Simulation summary

When hexagonal VMnCsO4 in P63, #173 is calculated with r2SCAN+U, the formation energy is -2.4 eV/atom.
We ran r2SCAN+U on K3Cr4F12 in Pmm2 and found that its calculated band gap is 0.1 eV.
We ran r2SCAN on orthorhombic Tl3Sc7 in Immm, #71 and found that its atomic volume is 23 Å³ per atom.
We ran r2SCAN on rhombohedral EuBa3O3Cl3 in R3, #146 (remark: the magnetic order is undecided) and found that its magnetic moment per atom is 0.6 Bohr magnetons per atom.